Simulation summary

| Compound | Symmetry | Case | Method | Cell volume per atom [Å^3/atom] |
|---|---|---|---|---|
| B2AsN | P-4m2 | +0.5% biaxial strain in the (001) plane | HSE06 | 9.5 |